tetragonal MgScSn2 (No. 123)
functional: LDA
calculated band gap E_g: 0.0 eV

rhombohedral In2Al3P4Sb (No. 160), under biaxial strain of +2% in the (11-20) plane, other dimensions fixed
functional: mBEEF
calculated band gap E_g: 0.8 eV

Cd4Al (Immm)
functional: SCAN
calculated band gap E_g: 0.0 eV

CaVB4 (P6/mmm)
functional: r²SCAN
calculated band gap E_g: 0.0 eV

tetragonal Cs2Ba2AsSb (No. 99)
functional: GGA-PBEsol
calculated band gap E_g: 0.9 eV

orthorhombic Ir3Mg (No. 65)
functional: HSE
calculated band gap E_g: 0.0 eV

cubic calcium difluoride, uniaxial strain ε = -0.75% along [111]
functional: evGW0@r²SCAN
calculated band gap E_g: 11.3 eV
observed: unstrained CaF2 (Fm-3m): band gap = 12.2 eV

Na2ZnSiS4 (I-4)
functional: LDA
calculated band gap E_g: 3.1 eV